Relaxed structures from a DFT study of interstitial Na at the Lomer edge dislocation in Si (Fd-3m)

They can include metastable forms and reference structures, such as a clean host or a free molecule. Learned potentials proposed many of the starting structures, and made any amorphous part.

The defect in the dipole's cell (NaSi560, net moment 0.9 μB), relaxed in r2SCAN:
561
Lattice="19.118 -19.3038 -1.9265 19.1181 19.3038 1.9234 0 0 15.3992" pbc="T T T"
Si 19.202 -17.248 0
Si 21.219 -15.866 -0.002
Si 17.399 -15.834 0.001
Si 15.895 -11.676 0
Si 19.63 -11.738 -0.001
Si 23.47 -11.736 -0.002
Si 12.126 -11.551 0
Si 25.451 -10.375 -0.002
Si 10.192 -10.288 0
Si 14.051 -10.29 -0.001
Si 17.785 -10.317 -0.001
Si 21.554 -10.347 -0.002
Si 8.275 -6.471 -0.001
Si 12.118 -6.469 -0.001
Si 15.829 -6.308 -0.001
Si 19.532 -6.196 -0.001
Si 23.391 -6.175 -0.001
Si 27.338 -6.053 -0.001
Si 31.283 -6.052 -0.001
Si 10.196 -5.237 -0.001
Si 6.492 -5.022 -0.001
Si 13.901 -5.02 -0.001
Si 17.582 -4.814 -0.001
Si 21.395 -4.806 -0.002
Si 25.283 -4.75 -0.001
Si 33.342 -4.749 -0.002
Si 29.311 -4.609 0
Na 29.304 -1.261 0
Si 9.008 -1.244 -0.002
Si 11.39 -1.243 -0.001
Si 5.415 -0.765 0
Si 14.981 -0.764 -0.002
Si 1.547 -0.709 0
Si 18.843 -0.711 -0.002
Si 22.698 -0.676 -0.001
Si 35.92 -0.67 -0.003
Si 26.586 -0.509 -0.002
Si 32.024 -0.504 -0.002
Si 18.853 -18.592 1.924
Si 17.583 -14.48 1.927
Si 21.397 -14.496 1.924
Si 19.535 -13.105 1.924
Si 23.399 -13.138 1.923
Si 15.829 -12.987 1.926
Si 10.195 -9.008 1.925
Si 14.052 -9.006 1.924
Si 17.785 -8.982 1.924
Si 21.553 -8.957 1.924
Si 25.447 -8.941 1.924
Si 29.312 -8.935 1.924
Si 8.261 -7.745 1.924
Si 12.127 -7.744 1.924
Si 15.896 -7.62 1.924
Si 19.631 -7.562 1.924
Si 23.471 -7.573 1.925
Si 27.375 -7.495 1.926
Si 10.197 -3.991 1.924
Si 6.587 -3.721 1.924
Si 13.809 -3.719 1.924
Si 17.391 -3.458 1.923
Si 21.208 -3.438 1.924
Si 25.133 -3.355 1.922
Si 33.487 -3.353 1.922
Si 8.509 -2.476 1.923
Si 11.886 -2.477 1.924
Si 4.99 -2.098 1.925
Si 15.407 -2.096 1.923
Si 19.2 -2.052 1.924
Si 23.046 -2.021 1.925
Si 35.582 -2.019 1.924
Si 27.007 -1.895 1.939
Si 31.609 -1.896 1.939
Si 7.943 1.894 1.924
Si 12.45 1.895 1.924
Si 3.941 2.021 1.925
Si 16.444 2.025 1.923
Si 20.295 2.058 1.925
Si 24.082 2.115 1.936
Si 34.529 2.115 1.934
Si 27.612 2.501 1.948
Si 31.001 2.502 1.95
Si 10.198 3.108 1.924
Si 6.048 3.341 1.924
Si 14.343 3.342 1.924
Si 18.285 3.438 1.923
Si 22.098 3.47 1.926
Si 25.684 3.734 1.926
Si 32.929 3.736 1.926
Si 29.306 4.009 1.928
Si 8.258 7.479 1.925
Si 12.13 7.479 1.924
Si 16.034 7.569 1.924
Si 19.873 7.566 1.923
Si 23.608 7.626 1.923
Si 27.378 7.752 1.924
Si 10.195 8.92 1.925
Si 14.057 8.929 1.924
Si 17.951 8.957 1.924
Si 21.718 8.987 1.923
Si 25.452 9.013 1.923
Si 23.682 12.995 1.923
Si 16.116 13.13 1.924
Si 19.978 13.108 1.924
Si 18.115 14.496 1.924
Si 21.929 14.488 1.923
Si 29.307 -3.194 1.985
Si 19.201 -17.249 3.849
Si 21.218 -15.867 3.848
Si 17.393 -15.839 3.849
Si 19.63 -11.738 3.849
Si 23.47 -11.736 3.848
Si 25.451 -10.375 3.849
Si 10.192 -10.288 3.85
Si 14.051 -10.29 3.85
Si 17.786 -10.317 3.85
Si 21.555 -10.347 3.849
Si 8.275 -6.47 3.849
Si 12.118 -6.469 3.849
Si 15.83 -6.307 3.849
Si 19.533 -6.195 3.849
Si 23.394 -6.172 3.849
Si 10.196 -5.237 3.849
Si 6.491 -5.021 3.849
Si 13.901 -5.02 3.848
Si 17.583 -4.813 3.848
Si 21.397 -4.806 3.849
Si 9.008 -1.244 3.848
Si 11.39 -1.243 3.849
Si 5.414 -0.765 3.85
Si 14.982 -0.764 3.848
Si 18.847 -0.711 3.849
Si 35.909 -0.666 3.85
Si 7.549 0.544 3.849
Si 12.847 0.547 3.848
Si 3.607 0.668 3.85
Si 16.786 0.674 3.848
Si 20.651 0.716 3.849
Si 10.196 4.57 3.849
Si 6.172 4.739 3.849
Si 14.217 4.739 3.849
Si 18.105 4.807 3.848
Si 8.235 6.033 3.849
Si 12.157 6.034 3.849
Si 16.107 6.168 3.849
Si 19.965 6.201 3.849
Si 23.67 6.315 3.849
Si 27.384 6.479 3.85
Si 31.233 6.48 3.849
Si 17.954 10.346 3.849
Si 21.722 10.322 3.848
Si 25.456 10.296 3.848
Si 14.059 10.362 3.85
Si 19.877 11.742 3.849
Si 23.612 11.683 3.848
Si 22.122 15.843 3.848
Si 18.3 15.865 3.849
Si 20.314 17.252 3.848
Si 15.895 -11.676 3.851
Si 12.126 -11.551 3.851
Si 27.335 -6.056 3.855
Si 31.285 -6.055 3.854
Si 25.285 -4.745 3.853
Si 33.339 -4.744 3.853
Si 29.311 -4.622 3.9
Si 1.544 -0.709 3.85
Si 22.71 -0.672 3.851
Si 26.644 -0.539 3.86
Si 31.97 -0.537 3.859
Si 24.51 0.772 3.853
Si 34.105 0.771 3.851
Si 28.114 1.24 3.853
Si 30.498 1.241 3.853
Si 21.916 4.822 3.851
Si 25.6 5.031 3.853
Si 33.018 5.033 3.853
Si 29.309 5.25 3.855
Si 16.036 11.731 3.85
Si 12.132 11.809 3.852
Si 18.851 -18.593 5.773
Si 17.581 -14.483 5.773
Si 21.396 -14.497 5.773
Si 19.534 -13.106 5.773
Si 23.398 -13.139 5.772
Si 15.826 -12.992 5.774
Si 10.194 -9.007 5.774
Si 14.052 -9.004 5.773
Si 17.786 -8.981 5.774
Si 21.553 -8.956 5.773
Si 25.446 -8.942 5.775
Si 29.312 -8.934 5.774
Si 8.261 -7.744 5.774
Si 12.127 -7.743 5.774
Si 15.897 -7.619 5.774
Si 19.631 -7.561 5.774
Si 23.472 -7.572 5.774
Si 27.373 -7.495 5.78
Si 10.197 -3.991 5.774
Si 6.586 -3.72 5.774
Si 13.81 -3.719 5.773
Si 17.394 -3.458 5.773
Si 21.215 -3.436 5.774
Si 25.156 -3.344 5.775
Si 33.464 -3.342 5.775
Si 29.308 -3.109 5.782
Si 8.508 -2.476 5.773
Si 11.886 -2.477 5.774
Si 4.988 -2.098 5.774
Si 15.409 -2.097 5.773
Si 19.203 -2.053 5.773
Si 23.057 -2.023 5.774
Si 35.57 -2.021 5.773
Si 27.051 -1.898 5.776
Si 31.568 -1.897 5.776
Si 7.943 1.894 5.774
Si 12.45 1.895 5.774
Si 3.941 2.021 5.775
Si 16.445 2.024 5.773
Si 20.297 2.057 5.773
Si 24.088 2.105 5.776
Si 34.523 2.105 5.775
Si 27.616 2.481 5.775
Si 30.998 2.481 5.776
Si 10.198 3.108 5.774
Si 6.047 3.341 5.774
Si 14.344 3.342 5.773
Si 18.287 3.437 5.773
Si 22.105 3.464 5.774
Si 25.691 3.722 5.773
Si 32.922 3.724 5.773
Si 29.307 3.994 5.773
Si 8.258 7.479 5.775
Si 12.13 7.479 5.774
Si 16.034 7.569 5.774
Si 19.873 7.566 5.774
Si 23.608 7.626 5.774
Si 27.377 7.752 5.775
Si 10.195 8.92 5.776
Si 14.056 8.929 5.775
Si 17.95 8.957 5.774
Si 21.718 8.987 5.773
Si 25.452 9.013 5.774
Si 23.682 12.996 5.772
Si 16.112 13.133 5.775
Si 19.977 13.109 5.773
Si 18.113 14.497 5.774
Si 21.928 14.488 5.773
Si 19.201 -17.248 7.697
Si 21.218 -15.867 7.697
Si 17.393 -15.839 7.697
Si 15.895 -11.676 7.697
Si 19.63 -11.738 7.697
Si 23.469 -11.738 7.697
Si 12.126 -11.551 7.696
Si 25.449 -10.378 7.698
Si 10.192 -10.288 7.698
Si 14.051 -10.289 7.697
Si 17.786 -10.317 7.698
Si 21.554 -10.347 7.698
Si 8.275 -6.47 7.699
Si 12.118 -6.469 7.699
Si 15.83 -6.307 7.699
Si 19.534 -6.195 7.698
Si 23.396 -6.17 7.698
Si 27.346 -6.041 7.699
Si 31.275 -6.04 7.698
Si 10.196 -5.237 7.699
Si 6.491 -5.021 7.699
Si 13.902 -5.02 7.698
Si 17.583 -4.814 7.698
Si 21.398 -4.806 7.698
Si 25.287 -4.744 7.698
Si 33.336 -4.743 7.698
Si 29.311 -4.58 7.698
Si 9.008 -1.244 7.698
Si 11.39 -1.243 7.698
Si 5.414 -0.766 7.699
Si 14.983 -0.764 7.698
Si 1.542 -0.709 7.699
Si 18.848 -0.711 7.698
Si 22.714 -0.672 7.698
Si 35.905 -0.666 7.696
Si 26.654 -0.544 7.698
Si 31.96 -0.541 7.697
Si 7.549 0.544 7.699
Si 12.847 0.547 7.698
Si 3.606 0.667 7.699
Si 16.787 0.674 7.697
Si 20.654 0.715 7.697
Si 24.517 0.768 7.698
Si 34.098 0.768 7.697
Si 28.115 1.243 7.697
Si 30.498 1.244 7.698
Si 10.196 4.569 7.699
Si 6.172 4.738 7.699
Si 14.217 4.739 7.698
Si 18.106 4.806 7.697
Si 21.917 4.82 7.698
Si 25.603 5.025 7.697
Si 33.015 5.026 7.697
Si 29.309 5.24 7.697
Si 8.235 6.032 7.699
Si 12.157 6.034 7.699
Si 16.108 6.167 7.698
Si 19.967 6.199 7.698
Si 23.673 6.311 7.697
Si 27.387 6.473 7.698
Si 31.231 6.474 7.697
Si 17.953 10.348 7.699
Si 21.721 10.323 7.697
Si 25.455 10.298 7.697
Si 14.059 10.362 7.701
Si 16.035 11.732 7.7
Si 19.876 11.743 7.698
Si 23.611 11.684 7.697
Si 12.134 11.809 7.706
Si 22.119 15.844 7.698
Si 18.293 15.867 7.699
Si 20.31 17.251 7.698
Si 18.853 -18.592 9.622
Si 17.583 -14.48 9.619
Si 21.396 -14.497 9.622
Si 19.535 -13.105 9.622
Si 23.398 -13.139 9.622
Si 15.829 -12.987 9.621
Si 10.195 -9.008 9.623
Si 14.052 -9.006 9.623
Si 17.785 -8.982 9.623
Si 21.553 -8.956 9.623
Si 25.446 -8.942 9.621
Si 29.312 -8.933 9.622
Si 8.261 -7.745 9.623
Si 12.127 -7.744 9.623
Si 15.896 -7.62 9.623
Si 19.631 -7.562 9.623
Si 23.472 -7.572 9.622
Si 27.373 -7.495 9.617
Si 10.197 -3.991 9.624
Si 6.586 -3.72 9.624
Si 13.81 -3.719 9.623
Si 17.394 -3.458 9.623
Si 21.215 -3.436 9.623
Si 25.155 -3.344 9.621
Si 33.465 -3.342 9.62
Si 29.308 -3.106 9.612
Si 8.508 -2.476 9.623
Si 11.887 -2.477 9.623
Si 4.988 -2.098 9.624
Si 15.409 -2.097 9.623
Si 19.204 -2.053 9.623
Si 23.056 -2.023 9.622
Si 35.571 -2.021 9.62
Si 27.05 -1.897 9.619
Si 31.569 -1.897 9.618
Si 7.943 1.894 9.623
Si 12.45 1.895 9.623
Si 3.941 2.021 9.624
Si 16.445 2.024 9.622
Si 20.297 2.057 9.622
Si 24.089 2.105 9.619
Si 34.524 2.105 9.618
Si 27.617 2.481 9.619
Si 30.998 2.481 9.62
Si 10.198 3.108 9.623
Si 6.047 3.341 9.624
Si 14.344 3.342 9.623
Si 18.287 3.437 9.622
Si 22.105 3.464 9.621
Si 25.692 3.722 9.621
Si 32.922 3.724 9.622
Si 29.307 3.993 9.622
Si 8.258 7.478 9.624
Si 12.13 7.479 9.624
Si 16.035 7.567 9.623
Si 19.873 7.567 9.621
Si 23.608 7.627 9.62
Si 27.377 7.752 9.62
Si 10.195 8.919 9.624
Si 14.058 8.926 9.623
Si 17.95 8.957 9.623
Si 21.718 8.987 9.621
Si 25.452 9.013 9.621
Si 23.681 12.996 9.622
Si 16.111 13.135 9.624
Si 19.976 13.109 9.623
Si 18.112 14.497 9.623
Si 21.928 14.488 9.623
Si 19.202 -17.248 11.546
Si 21.219 -15.867 11.547
Si 17.399 -15.833 11.545
Si 15.895 -11.676 11.548
Si 19.63 -11.739 11.547
Si 23.47 -11.737 11.547
Si 12.125 -11.551 11.547
Si 25.451 -10.375 11.547
Si 10.192 -10.288 11.548
Si 14.05 -10.29 11.548
Si 17.785 -10.317 11.548
Si 21.554 -10.347 11.547
Si 8.275 -6.471 11.548
Si 12.118 -6.469 11.548
Si 15.83 -6.307 11.548
Si 19.533 -6.195 11.548
Si 23.394 -6.172 11.547
Si 27.335 -6.055 11.542
Si 31.286 -6.054 11.541
Si 10.196 -5.237 11.548
Si 6.492 -5.022 11.548
Si 13.901 -5.021 11.548
Si 17.583 -4.814 11.548
Si 21.396 -4.806 11.547
Si 25.284 -4.743 11.544
Si 33.339 -4.743 11.543
Si 29.311 -4.621 11.494
Si 9.008 -1.244 11.548
Si 11.39 -1.243 11.548
Si 5.414 -0.765 11.549
Si 14.982 -0.764 11.548
Si 1.544 -0.709 11.549
Si 18.847 -0.711 11.547
Si 22.71 -0.672 11.545
Si 35.909 -0.666 11.544
Si 26.643 -0.539 11.536
Si 31.97 -0.536 11.535
Si 7.549 0.544 11.549
Si 12.847 0.547 11.548
Si 3.607 0.668 11.549
Si 16.786 0.674 11.547
Si 20.651 0.716 11.546
Si 24.509 0.772 11.542
Si 34.105 0.771 11.541
Si 28.115 1.24 11.541
Si 30.498 1.241 11.542
Si 10.196 4.569 11.548
Si 6.172 4.738 11.549
Si 14.217 4.739 11.548
Si 18.106 4.806 11.547
Si 21.916 4.822 11.544
Si 25.6 5.031 11.541
Si 33.018 5.033 11.541
Si 29.309 5.251 11.539
Si 8.235 6.032 11.549
Si 12.157 6.034 11.548
Si 16.107 6.168 11.548
Si 19.965 6.201 11.546
Si 23.67 6.315 11.545
Si 27.384 6.479 11.545
Si 31.233 6.48 11.544
Si 17.953 10.347 11.548
Si 21.722 10.322 11.547
Si 25.456 10.296 11.547
Si 14.059 10.362 11.546
Si 16.035 11.732 11.548
Si 19.877 11.742 11.547
Si 23.611 11.683 11.547
Si 12.134 11.809 11.543
Si 22.119 15.844 11.548
Si 18.294 15.868 11.548
Si 20.31 17.251 11.548
Si 29.308 -3.195 13.412
Si 27.612 2.502 13.445
Si 31.002 2.503 13.446
Si 18.858 -18.59 13.473
Si 17.581 -14.481 13.473
Si 21.396 -14.497 13.472
Si 19.535 -13.105 13.473
Si 23.398 -13.138 13.472
Si 15.828 -12.988 13.473
Si 10.194 -9.008 13.473
Si 14.052 -9.006 13.473
Si 17.785 -8.982 13.473
Si 21.552 -8.957 13.472
Si 25.446 -8.941 13.472
Si 29.312 -8.934 13.472
Si 8.261 -7.745 13.474
Si 12.127 -7.744 13.473
Si 15.896 -7.62 13.473
Si 19.631 -7.562 13.473
Si 23.471 -7.573 13.472
Si 27.375 -7.494 13.471
Si 10.197 -3.991 13.473
Si 6.587 -3.721 13.473
Si 13.809 -3.719 13.473
Si 17.391 -3.459 13.473
Si 21.208 -3.438 13.472
Si 25.133 -3.354 13.475
Si 33.487 -3.353 13.474
Si 8.509 -2.477 13.473
Si 11.886 -2.477 13.473
Si 4.99 -2.098 13.474
Si 15.407 -2.097 13.473
Si 19.2 -2.052 13.473
Si 23.046 -2.021 13.471
Si 35.582 -2.02 13.469
Si 27.008 -1.895 13.457
Si 31.61 -1.894 13.457
Si 7.943 1.894 13.473
Si 12.45 1.895 13.473
Si 3.941 2.021 13.474
Si 16.444 2.025 13.472
Si 20.295 2.058 13.471
Si 24.082 2.115 13.459
Si 34.529 2.115 13.458
Si 10.198 3.108 13.473
Si 6.047 3.341 13.473
Si 14.344 3.342 13.473
Si 18.285 3.438 13.472
Si 22.099 3.47 13.469
Si 25.683 3.735 13.468
Si 32.93 3.736 13.468
Si 29.306 4.01 13.466
Si 8.258 7.479 13.474
Si 12.13 7.479 13.473
Si 16.034 7.569 13.473
Si 19.873 7.566 13.472
Si 23.608 7.626 13.471
Si 27.378 7.752 13.471
Si 10.195 8.921 13.473
Si 14.057 8.929 13.472
Si 17.951 8.957 13.472
Si 21.719 8.987 13.472
Si 25.452 9.013 13.472
Si 23.682 12.995 13.472
Si 16.112 13.134 13.473
Si 19.977 13.108 13.473
Si 18.113 14.496 13.472
Si 21.929 14.488 13.472
Si 7.55 0.544 15.398
Si 12.846 0.547 15.398
Si 3.609 0.668 15.399
Si 16.784 0.675 15.397
Si 20.645 0.718 15.397
Si 24.47 0.8 15.397
Si 34.143 0.798 15.396
Si 28.078 1.313 15.396
Si 30.532 1.316 15.397
Si 10.196 4.57 15.398
Si 6.172 4.739 15.399
Si 14.217 4.739 15.398
Si 18.106 4.807 15.397
Si 21.917 4.821 15.397
Si 25.601 5.031 15.397
Si 33.016 5.032 15.397
Si 29.309 5.248 15.397
Si 8.235 6.033 15.398
Si 12.157 6.034 15.398
Si 16.107 6.168 15.398
Si 19.966 6.2 15.397
Si 23.67 6.314 15.397
Si 27.385 6.478 15.397
Si 31.231 6.479 15.397
Si 17.954 10.346 15.398
Si 21.722 10.322 15.397
Si 25.455 10.296 15.397
Si 14.059 10.363 15.398
Si 16.036 11.731 15.397
Si 19.877 11.742 15.397
Si 23.611 11.683 15.397
Si 12.132 11.81 15.397
Si 22.122 15.843 15.398
Si 18.3 15.865 15.398
Si 20.314 17.251 15.397
